Simulation summary

Crystal & Symmetry & Functional & Result \\
\hline
La₂PI₂ & No. 164 & r²SCAN+rVV10 & stiffness coefficient c11 65.5 GPa; stiffness coefficient c12 20.7 GPa; stiffness coefficient c13 13.3 GPa; stiffness coefficient c33 36.4 GPa; stiffness coefficient c44 9.5 GPa; stiffness coefficient c14 -1.3 GPa \\
Y₂AgZn₄Al₃ & No. 115 & r2SCAN & unscreened Drude plasma energy 5.16 eV; unscreened plasma energy (minimum over polarisation directions) 5.01 eV; position of the lowest plasmon resonance 13.23 eV; −Re(ε)/Im(ε) at a wavelength of 633 nm 0.04; α_s (opaque sample) 39 %; luminous transmittance T_lum for a 10 nm thin film 26 % \\
Mg3RhCu & Cmcm & r2SCAN & shear elastic modulus 36.0 GPa; Young's modulus (Y) 93.0 GPa; Poisson's ratio 0.29; density 4.90 g/cm^3; B 72.2 GPa; Ranganathan–Ostoja-Starzewski anisotropy index 3.2 \\
ZnGeF₄ & No. 15 & r²SCAN+rVV10 shifted to the HSE06 gap & static refractive index n(0) 1.70; electronic dielectric constant 2.90; real refractive index (589 nm) 1.74; birefringence Δn at long wavelengths 0.087; birefringence Δn at 589 nm 0.104; Abbe coefficient 25 \\